First-principles data

Task: estimate the r2SCAN result for Zr2MgCaN4 [P2/m, monoclinic].
Answer: electronic dielectric constant 8.13, min. optical phonon freq. (Γ point) 113 1/cm, maximum phonon frequency ω_max at Γ (with NAC) 664 1/cm, lowest polar transverse optical phonon frequency ω_TO 113 1/cm and birefringence in the static limit 3.99

Q: What does r2SCAN give for Sr4Ga3Al3O12Te [P-43n]?
A: The electronic dielectric constant is 2.99, the min. optical phonon freq. (Γ point) is 32 1/cm, the maximum phonon frequency ω_max at Γ (with NAC) is 926 1/cm and the mean infrared-active phonon frequency is 71 1/cm.

Task: estimate the r2SCAN result for Tl6TeS2 [P31m, trigonal].
Answer: electronic dielectric constant 12.91

Q: What does r2SCAN give for WLiCsO4 [Cc, monoclinic]?
A: The electronic dielectric constant is 2.47, the min. optical phonon freq. (Γ point) is 27 1/cm and the maximum phonon frequency ω_max at Γ (with NAC) is 975 1/cm.

Task: estimate the r2SCAN result for Rb2Si3O7 [R-3m, rhombohedral].
Answer: electronic dielectric constant 2.86, min. optical phonon freq. 76 1/cm, maximum phonon frequency ω_max at Γ (with NAC) 1120 1/cm and wavenumber span over which the real part of the dielectric function ε_1 is negative, within 770 to 1250 cm⁻¹ 31 1/cm

Q: What does r2SCAN give for Ba3O2Te [Immm]?
A: The electronic dielectric constant is 4.61, the min. optical phonon freq. (Γ point) is 47 1/cm and the maximum phonon frequency ω_max at Γ (with NAC) is 379 1/cm.

Q: What does r2SCAN give for Li2HPO4 [Pmn21, orthorhombic]?
A: The electronic dielectric constant is 2.35, the min. optical phonon freq. (Γ point) is 109 1/cm and the maximum phonon frequency ω_max at Γ (with NAC) is 3513 1/cm.

Task: estimate the r2SCAN result for TbNaSi2O6 [P-1, triclinic].
Answer: electronic dielectric constant 2.59, min. optical phonon freq. 42 1/cm, maximum phonon frequency ω_max at Γ (with NAC) 1137 1/cm and wavenumber span over which the real part of the dielectric function ε_1 is negative, within 770 to 1250 cm⁻¹ 40 1/cm

Q: What does r2SCAN give for ThAu2Tl2Te4 [C2/m, monoclinic]?
A: The electronic dielectric constant is 13.55.

Task: estimate the r2SCAN result for AlLa2O3N [I4mm, tetragonal].
Answer: electronic dielectric constant 5.42, min. optical phonon freq. (Γ point) 110 1/cm and maximum phonon frequency ω_max at Γ (with NAC) 686 1/cm

Q: What does r2SCAN give for TlSbP2Se6 [P21, monoclinic]?
A: The electronic dielectric constant is 8.59.

Q: What does r2SCAN give for MgBa2F6 [I4/mmm, tetragonal]?
A: The electronic dielectric constant is 2.42.

Q: What does r2SCAN give for KPb3SbTe5 [R3m]?
A: The electronic dielectric constant is 16.64.

Q: What does r2SCAN give for Mg2TaN3 [Imm2]?
A: The electronic dielectric constant is 7.31, the min. optical phonon freq. (Γ point) is -14 1/cm and the maximum phonon frequency ω_max at Γ (with NAC) is 808 1/cm.

Task: estimate the r2SCAN result for PaYBa2O6 [Fm-3m, cubic].
Answer: electronic dielectric constant 4.05

Q: What does r2SCAN give for LaAcI2Br4 [Pm]?
A: The electronic dielectric constant is 4.29.

Q: What does r2SCAN give for GaNaK2P2 [Ibam, orthorhombic]?
A: The electronic dielectric constant is 5.77, the min. optical phonon freq. (Γ point) is 84 1/cm and the maximum phonon frequency ω_max at Γ (with NAC) is 318 1/cm.

Task: estimate the r2SCAN result for CuAgTl2S2 [P21/c, monoclinic].
Answer: electronic dielectric constant 9.26, min. optical phonon freq. 21 1/cm, maximum phonon frequency ω_max at Γ (with NAC) 398 1/cm and Cu vibrational wavenumber (in phase with its own images) 170 1/cm

Q: What does r2SCAN give for HgK2Se2 [Pbam, orthorhombic]?
A: The electronic dielectric constant is 4.20.

Task: estimate the r2SCAN result for NaLi3I4 [Pmn21].
Answer: electronic dielectric constant 2.92

Q: What does r2SCAN give for AlRbF4 [Amm2, orthorhombic]?
A: The electronic dielectric constant is 1.94, the min. optical phonon freq. (Γ point) is 88 1/cm, the maximum phonon frequency ω_max at Γ (with NAC) is 794 1/cm and the mean infrared-active phonon frequency is 157 1/cm.

Task: estimate the LDA result for Ti2BiRbO6 [Imm2, orthorhombic].
Answer: electronic dielectric constant 6.29, min. optical phonon freq. (Γ point) 42 1/cm and maximum phonon frequency ω_max at Γ (with NAC) 832 1/cm

Q: What does r2SCAN give for HfLi4Te4 [P2/m, monoclinic]?
A: The electronic dielectric constant is 7.45, the min. optical phonon freq. is 52 1/cm, the maximum phonon frequency ω_max at Γ (with NAC) is 383 1/cm, the refractive index for light polarised along the slowest principal axis is 3.04 and the largest principal component of the Born dynamical charge on hafnium is 7.72 e.

Task: estimate the r2SCAN result for ordered RbAt3I0.5Br0.5 [P1, triclinic].
Answer: electronic dielectric constant 5.05